{"compound": "clean monoclinic WO3(001)", "system": "ordered monolayer of the phosphonic acid C12H24F3O3P (R-PO(OH)2 → RPO3H* + H*, R = 12,12,12-trifluorododecyl, H* on a surface anion), packing density 3.69 molecules/nm², 2 per supercell", "method": "rev-vdW-DF2", "remark": "this kind of calculation missed its lab check; protons moved, so the layer isn't quite the equation's product", "d_SAM (top uncoated-surface atom to top adsorbate atom, excl. H) [Å]": 12.6}
{"compound": "bare α-Al2O3(0001)", "system": "ordered monolayer of the carboxylic acid C13H23F3O2 (R-COOH → RCOO* + H*, R = 12,12,12-trifluorododecyl, H* on a surface anion), 2.56 molecules per nm², 1 per cell", "method": "rev-vdW-DF2", "remark": "this kind of calculation missed its lab check", "d_SAM (top uncoated-surface atom to top adsorbate atom, excl. H) [Å]": 11.4}
{"compound": "clean tungsten (110) surface", "system": "ordered monolayer of the amine C6H7N (R-NH2 → RNH2*, R = phenyl), packing density 4.04 molecules/nm², 2 per supercell", "method": "rev-vdW-DF2", "remark": "this kind of calculation missed its lab check", "d_SAM (top uncoated-surface atom to top adsorbate atom, excl. H) [Å]": 4.8}
{"compound": "bare Mo(110)", "system": "ordered monolayer of the carboxylic acid C13H23F3O2 (R-COOH → RCOO* + ½ H2, R = 12,12,12-trifluorododecyl), 3.58 molecules per nm², 1 per cell", "method": "rev-vdW-DF2", "remark": "this kind of calculation missed its lab check; a carboxylate has bent over, and binds through its carbon too", "d_SAM (top uncoated-surface atom to top adsorbate atom, excl. H) [Å]": 12.9}
{"compound": "adsorbate-free Cu2O(111)", "system": "ordered monolayer of the sulfonic acid C12H26O3S (R-SO3H → RSO3* + H*, R = dodecyl, H* on a surface anion), packing density 4.84 molecules/nm², 3 per supercell", "method": "rev-vdW-DF2", "remark": "this kind of calculation missed its lab check; a non-stoichiometric surface may be more stable; not every molecule is bonded to the surface; protons moved, so the layer isn't quite the equation's product; includes a rearrangement of the surface", "d_SAM (top uncoated-surface atom to top adsorbate atom, excl. H) [Å]": 15.8}
{"compound": "clean nickel (111) surface", "system": "ordered monolayer of the thiol C2H6S (R-SH → RS* + ½ H2, R = ethyl), packing density 3.85 molecules/nm², 1 per supercell", "method": "rev-vdW-DF2", "remark": "this kind of calculation missed its lab check", "d_SAM (top uncoated-surface atom to top adsorbate atom, excl. H) [Å]": 3.4}
{"compound": "clean ruthenium (0001) surface", "system": "ordered monolayer of the phosphonic acid C6H7O3P (R-PO(OH)2 → RPO3H* + ½ H2, R = phenyl), packing density 3.97 molecules/nm², 2 per supercell", "method": "rev-vdW-DF2", "remark": "this kind of calculation missed its lab check", "d_SAM (top uncoated-surface atom to top adsorbate atom, excl. H) [Å]": 7.3}
{"compound": "clean iridium (111) surface", "system": "ordered monolayer of the thiol C4H10S (R-SH → RS* + ½ H2, R = butyl), packing density 3.93 molecules/nm², 1 per supercell", "method": "rev-vdW-DF2", "remark": "this kind of calculation missed its lab check", "d_SAM (top uncoated-surface atom to top adsorbate atom, excl. H) [Å]": 5.4}